First-principles data

According to r2SCAN+rVV10, Sc4Mg3 [No. 139] has a volumetric mass density of 2.53 g/cm3, an energy relative to competing phases of -3 meV atom⁻¹, a cohesive energy (E_coh) of 3.22 eV/atom and a DOS at E_F of 0.53 per eV per atom. At the r2SCAN level, Ti4SiBi2 [No. 140] shows a volumetric mass density of 7.75 g/cm3, an energy relative to competing phases of -46 meV atom⁻¹, a cohesive energy (E_coh) of 4.50 eV/atom and a DOS at E_F of 0.94 per eV per atom. According to r2SCAN, L12 Zr3Al has an average vacancy-set energy of 2.22 eV. At the HSE06 with spin-orbit coupling where it matters, at 300 K level, CaCdO2 [No. 166] shows a density of states effective mass for electrons m_de with the HSE06 hybrid functional of 0.31 m₀. According to r2SCAN+rVV10, the (1 1 0) facet of AgCu2SbSe4 [No. 82] has an E_surf of 0.42 J m⁻². At the r2SCAN level, the (10-10) surface of Hf6CoBi2 [P-62m] (no spin) shows a WF of 4.03 eV. According to r2SCAN, La11LuY12O24(O2)12 [No. 8] has a formation energy of -3.16 eV/atom. According to r2SCAN, KCo2Si2 [No. 139] has a cell volume per atom of 18.4 A^3/atom. At the r2SCAN level, body-centered cubic vanadium (no spin) shows a shear modulus G of 29.3 GPa and a modulus of elasticity of 83.6 GPa. Experimentally, V (A2, Im-3m) has a shear modulus of 46.7 GPa. Experimentally, V (Im-3m) has a Young's modulus of 128 GPa (293 K). At the derived from r2SCAN, and from the RPA on the lowest face (on RPBE's orbitals, with r2SCAN's relaxation) level, Ta2Mo [I4/mmm] shows a product of shear modulus and interatomic spacing divided by the surface energy in the random phase approximation of 5.0. At the r2SCAN level, Y2Ge3 [No. 71] shows an average vacancy-set energy of 1.40 eV. According to a hydrogen-like model (on r2SCAN+rVV10's band mass), interstitial H in BiIn3S4 [Cc] (remark: a hydrogen-like estimate) has a depth of the deepest CTL from the closest band edge of 0.01 eV and a donor ionization energy of 0.01 eV. According to r2SCAN, L21 Co2MnAl has a K_0 of 198 GPa. At the r2SCAN, Reuss's bound at 300 K level, α-tantalum hemicarbide [No. 164] shows a r2SCAN Reuss-averaged bulk modulus at room temperature of 266.5 GPa. According to r2SCAN, interstitial Be in HfNbO4 [I41md] has a binding energy for single-Be insertion of 0.17 eV, an effective volume of one added beryllium atom of 5.8 Å³ and a net cell magnetic moment change ΔM for one added Be atom of 0.01 μ_B. At the r2SCAN level, Pr4Rh7Sb6 [No. 229] shows a cell volume per atom of 20.9 A^3/atom. According to PBEsol, iron dissolved at low concentration in MgZr3N4 [No. 139] has an E_sol(Fe_Mg) of 1.39 eV, a solution energy of Fe on the Mg site at saturation of 1.39 eV and a volume change per Fe atom substituting for Mg of -1.3 Å³. At the r2SCAN+rVV10 level, Ni4Al [No. 123] shows a maximum magnetic moment on an individual atom of 0.93 μ_B, a saturation magnetisation μ_0M_s of 0.37 T, a magnitude of the spin polarisation of the Fermi-level density of states of 67 % and an energy change from FM to the most stable non-FM ordering of 24 meV per magnetic atom. At the HSE06 level, CsAlSiO4 [Pnma] shows a calculated bandgap energy of 6.30 eV. According to r2SCAN+rVV10, the (2 1 2) facet of TiPt2Cu [No. 123] has a WF of 4.69 eV. At the r2SCAN level, titanium(IV) carbonate [No. 14] shows a shear modulus G of 27 GPa and a modulus of elasticity of 65 GPa. At the r2SCAN level, La2IrGe2 [No. 12] shows a shear modulus G of 31 GPa and a modulus of elasticity of 82 GPa. At the r2SCAN level, SrCaYBiO6 [No. 2] (element: O) shows an O vacancy formation energy E_vac at the surface of 0.79 eV. According to r2SCAN, HgAl2Se4 [Fd-3m] has a formation energy of -0.77 eV/atom. At the r2SCAN level, La2Pt3Si [No. 166] shows a volumetric mass density of 12.66 g/cm3, an energy relative to competing phases of 155 meV atom⁻¹, a cohesive energy (E_coh) of 6.02 eV/atom and a DOS at E_F of 0.53 per eV per atom. At the HSE06 level, Cs2Li2P2Se6 [No. 14] shows a calculated bandgap energy of 2.82 eV. According to r2SCAN, scheelite thorium germanate has an electron effective mass for density of states calculations of 0.71 m₀, a DOS effective mass m_d* for holes of 9.19 m₀, a closest approach in energy of the next band to the lowest conduction band in the vicinity of the CBM of 0.75 eV, an effective electron mass m_n* in the direction of lowest mass of 0.69 m₀, an electron effective mass in the heaviest direction of 0.79 m₀ and a splitting between the spin-up and spin-down conduction band minima of 0.00 eV. According to r2SCAN, Dy3GaSe2 [No. 71] has a formation energy of -1.65 eV/atom. According to r2SCAN+rVV10, CaGa2O4 [Fd-3m] has a total magnetic moment per atom of 0.00 Bohr magnetons per atom. According to r2SCANh, Ba24Ge7ReO40 [No. 119] has a formation energy of -2.70 eV/atom. According to HSE06, Cs3ReN3 [P21/c] has a calculated minimum direct energy gap of 2.19 eV. At the r2SCAN level, FeCo4Ni7 [No. 123] shows a volumetric mass density of 9.09 g/cm3, an energy relative to competing phases of 15 meV atom⁻¹, a cohesive energy (E_coh) of 4.72 eV/atom and a DOS at E_F of 0.71 per eV per atom.